| crystal | symmetry | system | theory | largest lasting moment of a d shell in the paramagnet [μB] | largest instantaneous moment of a d shell [μB] |
|---|---|---|---|---|---|
| 2H-AlCuO2 | - | Ru substitutional on Al (Ru_{Al}), 25% Ru substitution | PBEsol+DMFT | 0.371 | 1.361 |
| Y2MnNiO6 | C2/m | neutral H interstitial, 40-atom cell | PBEsol+DMFT | 2.951 | 3.139 |